Calculated properties

crystal  case  theory  remark  electronic energy of the singlet relative to the triplet [eV]
gaseous Zr(SH)2  name: bis(sulfanyl)zirconium  B2GP-PLYP-D3(BJ)//ωB97X-D3(BJ)  the singlet is spin-contaminated, so the true gap may differ much; a ground state's spin is unsure  0.09
gaseous TiI⁻  triplet, anion of: titanium monoiodide  r2SCAN-D4//ωB97X-D3(BJ)  the singlet is spin-contaminated, so the true gap is probably about twice this  0.54
gaseous ZrCl(OH)  name: chloro(hydroxo)zirconium  PBE0-D3(BJ)//ωB97X-D3(BJ)  the singlet is spin-contaminated, so the true gap may differ much; a ground state's spin is unsure  0.14
gaseous AsO⁻  triplet, anion of: arsenic monoxide  PBE0-D3(BJ)//ωB97X-D3(BJ)  the singlet is spin-contaminated, so the true gap is probably about twice this  0.24